1. rock salt-type Al0.75Sc0.25N:Ga (16.7% of cations), fully relaxed, single Al28Sc12Ga8N48 SQS: LDA (remark: the same calculation in r2SCAN+rVV10 missed its lab check) energy referenced to the wurtzite polymorph 152.4 meV per formula unit
2. elementary step cyclo-C5* → CCCCC* on the Mo(321) surface, ring-C5: a ring of bare carbon atoms: rev-vdW-DF2 (remark: this method missed its lab check) Ea from the adsorbed reactant 0.36 eV
3. a-As2Se3, reaction As-As + H2O → As-OH + H-As of one molecule with one As-As bond, at one 2.52 Å bond picked for a low transition state, with the attacked As bonded to 2 Se and 1 As, and the leaving As to 2 Se and 1 As at angles of 86° and 96° to the bond: r2SCAN on r2SCAN+rVV10 geometries (remark: barely checked against measurements; a learned potential made the glass; other bonds change too; probably about 0.2 eV too low, to judge by coupled cluster on molecules; the highest of 2 saddles) Ea (from the molecule's lowest state next to the bond) 0.72 eV
4. oxygen vacancy with incorporated nitrogen near the interface between amorphous Al2O3 and the amorphous InGaZn4O7 beneath it, 0.4 Å into the a-Al2O3 from interface 2: HISS (remark: one site in one model; shallow levels aren't counted) preferred charge state for a Fermi level at the valence band top of amorphous InGaZn4O7 1 e, charge state of lowest formation energy at the conduction band minimum of amorphous InGaZn4O7 -1 e
5. Si(100)-(2×1):H with one H bonded to each Si of every dimer, gain peak (mostly the C-C stretch of CH bonded to two C and Ru; the lower in wavenumber of 2 such) in the infrared difference spectrum (after less before, reacting groups only, field normal to the surface, 20 cm-1 line width) of the step Si-H* + RuCp2 → Si-Ru(C5H5)* + CpH, slab model with a cell area of 1.2 nm²: r2SCAN+rVV10 (remark: the product may have lower forms) harmonic vibrational frequency 1120 cm^-1
6. Pca2_1 ZrO2:(Gd,Ti) with 6.25% Gd and 3.12% Ti on the cation sublattice and 1.56% charge-compensating V_O on the O sublattice, cell relaxed to zero stress, single Zr29Gd2TiO63 SQS, lowest-energy polarization inversion path found with no imposed uniformity, 32 f.u.: PBEsol (remark: not checked against measurements) activation barrier for ferroelectric switching 14.1 meV per formula unit
7. lone chromium adatom on suspended monolayer graphene with a single C vacancy whose 3 bordering atoms are all nitrogen substitutionals: RPBE on r2SCAN+rVV10 geometries (remark: not checked against measurements; the saddle is unconfirmed; leaving the opening costs more) barrier to cross the sheet from its landing position 1.87 eV
8. alpha-quartz SiO2 [P3221], vanadium-on-Si substitution, global-minimum configuration found for each charge state: DD-r2SCAN (remark: the supercell may bias an open shell's anisotropy; not checked against measurements) lowest principal value of the force dipole tensor at defect charge q = 0 (positive when it dilates the crystal) 0.2 eV, intermediate eigenvalue of the elastic dipole tensor in charge state 0 (positive for lattice expansion) 1.1 eV, largest eigenvalue of the defect force-dipole tensor at charge 0 (positive when the defect expands the lattice) 5.7 eV
9. Al(C2H5)Cl on the Al/Ni-terminated (110) surface of NiAl: optB88-vdW//rev-vdW-DF2 (remark: the same calculation in rev-vdW-DF2 missed its lab check) reaction energy to form it from solid aluminum and gaseous CH4, HCl and H2 -1.24 eV
10. porous low-k organosilicate glass (SiCOH) with two methyl groups per three Si atoms (simulated as Si27C18O45H54), one CO2 molecule, energetically preferred site in one glass model, centered 2.99 Å from the nearest atom of the unperturbed network, closest approach O–H at 2.53 Å: r2SCAN+rVV10 (remark: not checked against measurements; the glass is a bond-switching model) dissolution energy (referenced to the free gas, negative if favorable) -0.45 eV, ΔZPE of dissolution 0.02 eV
11. orthorhombic Hf0.5Zr0.5O2 between TiN(111) electrodes with 5.6 more O per nm², Ti atom (bonded to 3 N at 2.06 to 2.14 Å, 1 C at 2.08 Å and 2 O at 2.14 to 2.23 Å; bonded to the added C; in the electrode's outer plane that the polarization points towards) at interstitial C (1.4 Å outside the electrode's outer plane that the polarization points towards) in a stack: r2SCAN ΔSCF (remark: atoms' shifts narrowly missed their lab check; one small model of the interface; the oxide has a head-to-head domain wall; includes a wider rearrangement of the stack) Ti 2p chemical shift relative to the same atom in the absence of the defect -0.08 eV
12. Mg-doped polar orthorhombic Hf0.5Zr0.5O2 (Pca2₁) with Mg on 6.25% of cation sites and charge-compensating vacancies on 3.12% of O sites, (111) film, εxx = εyy = +2%, single SQS cell (Hf15Zr15Mg2O62): r2SCAN+rVV10 (remark: not checked against measurements) cell length a 5.267 angstrom, lattice constant b 5.089 angstrom, cell parameter c 5.089 angstrom
13. amorphous phase of In-Ga-Zn-O with 3:2:1 cation stoichiometry, Zn atom (bonded to 4 O; 3.73 Å from the defect) at an O vacancy (charge 0; the missing O was bonded to 2 In, 1 Ga and 1 Zn; nearest metals Zn at 1.7 Å, Ga at 1.7 Å, In at 2.6 Å, In at 3.0 Å and In at 3.7 Å): LAK on r2SCAN geometries (remark: such values missed their lab check; a learned potential made the glass) ⁶⁷Zn NMR quadrupolar coupling parameter C_Q 35.7 MHz
14. H added to a Zn vacancy near the interface of amorphous HfO2 on amorphous InGaZn4O7, 2.2 Å into the a-InGaZn4O7 from interface 1: HSE06 (remark: one site in one model; a metastable level; the passivant doesn't stay bonded at the defect; the defect moves or rebonds away from this site; includes a wider rearrangement of the stack; this method missed its lab check) (+2/+1) charge transition level above the VBM of amorphous InGaZn4O7 1.43 eV
15. gas-phase reaction SiH3(NSi2H6) + HF → SiH3F + disilazane, NSi2H6: disilylamido: r2SCAN-D4//PBE0-D3(BJ) (remark: not checked against measurements) 298 K reaction enthalpy -68.0 kJ/mol
16. gas-phase conversion of NbCl5 to Nb(CH3O)Cl4 via protonolysis by CH3OH with release of HCl: CCSD(T)//ωB97X-D3(BJ) (remark: the same calculation in ωB97M-V missed its lab check on activation energies; its basis overbinds saddles with such heavy atoms, so the barrier is probably too low) 298 K activation enthalpy for the singlet channel measured from the separated-reactant asymptote -6.7 kJ/mol
17. clean W(110), surface W atom (bonded to 10 W, and to Hf of the adsorbate; 0.1 Å below the adsorbate-free surface's top heavy atom) beside intact adsorbed HfF4, 0.88 nm⁻² coverage: PBEsol ΔSCF on r2SCAN+rVV10 geometries (remark: its lab check passed, but had no case like this) BE(W 4f7/2) relative to the Fermi edge with single-line experimental calibration 30.80 eV, tungsten 4f7/2 core-electron binding energy shift (ΔCEBE) from the same level in the substrate -0.59 eV
18. reaction SiHI* → SiI* + H* on Ru/Si-terminated CsCl-type RuSi(110): r2SCAN+rVV10//rev-vdW-DF2 (remark: not checked against measurements) surface reaction energy ΔE, each adsorbate in its own cell -0.03 eV
19. bare Ru(0001), HfCl4 adsorbed on a full inhibitor layer of aniline (bound by aniline → C6H6N* + ½ H2; 1.9 per nm²), 1.57 nm² cell: rev-vdW-DF2//r2SCAN+rVV10 (remark: not checked against measurements) energy change on adsorption of the intact molecule (negative if bound) -2.81 eV
20. monoclinic HfO2, Mn-on-Hf substitution, charge -2, spin 5/2, about C1 symmetry, nucleus: O with 3 Hf at 2.10 to 2.19 Å and 1 Mn at 2.22 Å, 2.22 Å from the atom with the most spin, mean of 2 alike: HSE06 spin-up minus spin-down p occupation in the atom's PAW sphere 0.014 electrons
21. amorphous phase of In-Ga-Zn-O with 2:1:1 cation stoichiometry, In atom (with a share of the trapped electrons; neighbours O at 2.16, 2.18, 2.22 and 2.26 Å; nearest metal In at 2.80 Å; 3.87 Å from the defect) at interstitial H (charge -1; as a hydroxyl; nearest metals In at 2.6 Å, In at 2.7 Å, Zn at 2.8 Å, Ga at 2.8 Å and Zn at 3.2 Å): HSE06 ΔSCF on r2SCAN geometries (remark: not checked against measurements; a learned potential made the glass; it may ionize in a larger cell; metals trap two of the electrons, and in HSE06 such forms are almost never as stable as charge +1; without the cell's charged background, about 0.2 eV higher per unit of positive charge) In 3d BE shift vs. mean In BE of the defect-free film -0.80 eV
22. gas-phase oxidative addition Ru(cymene) + HCl → RuH(cymene)Cl, cymene: p-cymene: collision theory for hard spheres 5 Å across (remark: not checked against measurements; no saddle was found, and the real rate may be far lower; needs a change of spin, so may be far slower; may be far slower at low pressure) upper bound on log10(k∞/cm³ molecule⁻¹ s⁻¹) on the singlet surface at 100 °C -9.4, upper bound on log10(k∞/cm³ molecule⁻¹ s⁻¹) on the singlet surface at 200 °C -9.4, upper bound on log10(k∞/cm³ molecule⁻¹ s⁻¹) on the singlet surface at 300 °C -9.3, upper bound on log10(k∞/cm³ molecule⁻¹ s⁻¹) on the singlet surface at 400 °C -9.3
23. clean Co(0001), ordered monolayer of the thiol C12H23F3S (R-SH → RS* + ½ H2, R = 12,12,12-trifluorododecyl), coverage 4.76 molecules nm⁻², 1 per surface cell: BEEF-vdW on rev-vdW-DF2 geometries (remark: not checked against measurements) reaction energy per molecule relative to the uncoated surface and gas-phase molecules (negative = favorable) -1.99 eV, WF of the uncoated surface 5.13 eV
24. adsorbed MoF on the Mo–Si-terminated t-MoSi2(110) surface (t = tetragonal): RPBE//rev-vdW-DF2 (remark: the same calculation in rev-vdW-DF2 missed its lab check) formation energy with Mo(s), HF(g) and H2(g) as reference states 0.04 eV